Simulation summary

When Ag3In3PbSb (Pm) is calculated with r2SCAN, the formation energy from the elements is 0.0 eV per atom. We ran PBE on Hf3As4 (I-43d) (remark: doubtful: it includes the strain energy of another functional's geometry) and found that its formation energy from the elements is -0.8 eV per atom. When NbSi$_{2}$C$_{3}$ (P3m1) is calculated with LDA (remark: doubtful: it includes the strain energy of another functional's geometry), the formation energy from the elements is 0.0 eV per atom. When AlBN$_{2}$ (Amm2) is calculated with r2SCAN (remark: doubtful: it includes the strain energy of another functional's geometry), the formation energy from the elements is -0.9 eV per atom. We ran PBEsol on TeSiO4 (Cmmm) and found that its formation energy from the elements is -1.6 eV per atom. We ran BLYP on TiRuC (P$\bar{6}$2m) (remark: doubtful: it includes the strain energy of another functional's geometry) and found that its formation energy from the elements is -0.3 eV per atom. We ran PBEsol on Au$_{4}$AgIn$_{2}$Sn (Pmm2) and found that its formation energy from the elements is -0.2 eV per atom. We ran WC on Al$_{4}$SbN$_{3}$ (Cm) (remark: doubtful: it includes the strain energy of another functional's geometry) and found that its formation energy from the elements is -0.7 eV per atom. We ran PET-MAD-S 1.6 (machine-learned potential) on HfSeN$_{2}$S (I$\bar{4}$m2) and found that its formation energy from the elements is -0.2 eV per atom. We ran PBE on HfN (P6$_{3}$mc) (remark: doubtful: it includes the strain energy of another functional's geometry) and found that its formation energy from the elements is -1.3 eV per atom. In the lab, HfN (Fm-3m) shows a formation enthalpy of -369.2 kJ/mol (298.15 K). We ran LDA on Sn$_{2}$SbTaO$_{6}$ (Pmm2) (remark: doubtful: it includes the strain energy of another functional's geometry) and found that its formation energy from the elements is -1.8 eV per atom. We ran PBEsol on CdMnTe2 (P4/mmm) (remark: not the ground state) and found that its formation energy from the elements is -0.1 eV per atom. When Co$_{4}$HfZrSi$_{4}$ (Cmmm) is calculated with PBEsol, the formation energy from the elements is -0.9 eV per atom. We ran PBE on BaZnF4 (R-3m) and found that its formation energy from the elements is -2.9 eV per atom. We ran PBEsol on SbGaSe$_{2}$Te (R3m) (remark: doubtful: it includes the strain energy of another functional's geometry) and found that its formation energy from the elements is -0.3 eV per atom. We ran PBE on In$_{2}$Ga$_{2}$P$_{3}$As (Pm) (remark: doubtful: it includes the strain energy of another functional's geometry) and found that its formation energy from the elements is -0.3 eV per atom. When Rh$_{3}$AgB$_{4}$ (Pmm2) is calculated with PBE, the formation energy from the elements is 0.0 eV per atom. We ran PBE on Mo$_{3}$Ir$_{3}$Ge$_{2}$Si (P$\bar{6}$) (remark: doubtful: it includes the strain energy of another functional's geometry) and found that its formation energy from the elements is -0.2 eV per atom. When WSe$_{3}$ (P$\bar{4}$2$_{1}$m) is calculated with PBE (remark: doubtful: it includes the strain energy of another functional's geometry), the formation energy from the elements is 0.2 eV per atom. When TaCoNiSi2 (I-4m2) is calculated with PBE, the formation energy from the elements is -0.5 eV per atom. We ran PET-OMAD-S (machine-learned potential) on Sc$_{4}$AlN$_{5}$ (I4/mmm) and found that its formation energy from the elements is -1.9 eV per atom. When TaReS3Te (P3m1) is calculated with PBEsol (remark: doubtful: it includes the strain energy of another functional's geometry), the formation energy from the elements is -0.5 eV per atom. When TiSn3Te8 (R-3m) is calculated with vdW-DF-cx (remark: doubtful: it includes the strain energy of another functional's geometry), the formation energy from the elements is -0.2 eV per atom. We ran PBEsol on Zn$_{2}$Bi (I4$_{1}$/amd) and found that its formation energy from the elements is 0.2 eV per atom. When SrAg$_{4}$SbBi (R3m) is calculated with PBEsol, the formation energy from the elements is -0.3 eV per atom. When NbSiC$_{2}$ (P6$_{3}$mc) is calculated with SevenNet-l3i5 (machine-learned potential), the formation energy from the elements is 0.0 eV per atom. When Zn$_{7}$S$_{4}$Se$_{3}$ (R3m) (R3m ordering, 43% unlike pairs) is calculated with PBE, the formation energy from the elements is -0.8 eV per atom. We ran PBE on Nb$_{2}$GaC MAX phase (P6$_{3}$/mmc) and found that its formation energy from the elements is -0.6 eV per atom. We ran PBE+D3(BJ) on AgGaSSe (P$\bar{6}$m2) and found that its formation energy from the elements is -0.1 eV per atom. We ran LDA on NaAgIn2S4 (C2/m) (remark: doubtful: it includes the strain energy of another functional's geometry) and found that its formation energy from the elements is -0.7 eV per atom. When LaSc2N3 (P-3m1) is calculated with PBE, the formation energy from the elements is -1.6 eV per atom. We ran revPBE on Cs$_{4}$NBr (P$\bar{4}$3m) and found that its formation energy from the elements is -0.4 eV per atom.